Calculated properties

Compound; Space group; Functional; Remark; Formation enthalpy [eV/atom]
KLaSn2O6; P4/mmm; r²SCAN; -; -2.41
Ga7AlP2As6; R3; PBE; doubtful: it includes the strain energy of another functional's geometry; -0.22